DFT results

| Compound | Case | Functional | Result |
|---|---|---|---|
| aqueous [Ru(C3H6NO2)(H2O)4]²⁺ ion | octahedral, doublet, ligand bound by 1 amine N and 1 carboxyl O; ligand, in any protonation state: L-alaninate | ωB97M-V/SMD//B3LYP-D4 with no outer waters | Ru–ligand Wiberg bond order (carboxyl O donor) 0.57; Ru–ligand Wiberg bond order (amine N donor) 0.49; minimum Ru–water Wiberg bond order 0.27; highest Wiberg bond index (WBI) between Ru and a coordinated water molecule 0.39 |
| aqueous [Ru(C3H5O3)(H2O)4]²⁺ | octahedral, doublet, ligand bound by 1 alcohol OH and 1 carboxyl O, protonated at coordinated alcohol O; ligand, in any protonation state: L-lactate | ωB97M-V/SMD//B3LYP-D4 with no outer waters | Ru–ligand Wiberg bond order (carboxyl O donor) 0.56; Wiberg bond order from Ru to the ligand's alcohol OH 0.35; minimum Ru–water Wiberg bond order 0.33; highest Wiberg bond index (WBI) between Ru and a coordinated water molecule 0.39 |